Computed values

| Crystal | System | Functional | Remark | Quadrupole coupling eQVzz/h of ⁹¹Zr [MHz] |
|---|---|---|---|---|
| monoclinic ZrO2 | Cl_O-Mg_Zr complex, charge -2, spin 1/2, on the O site with 3 Zr at a mean 2.09 Å, about C1 symmetry, nucleus: Zr with 7 O at 2.05 to 2.29 Å, 3.29 Å from the atom with the most spin | DD-PBE0 on HSE06 geometries | not checked against measurements | -21.1 |